Crystal; Space group; Functional; Result
GaIn3Se4; P3m1; r2SCAN+D3(BJ); me* 0.11 m_0
ZnMgO2; P3m1; DFT (LDA); "a 3.232 Å; unit cell dimension c 5.070 Å; ρ_calc 4.407 g cm⁻³; ⟨dNN⟩ 1.951 Å"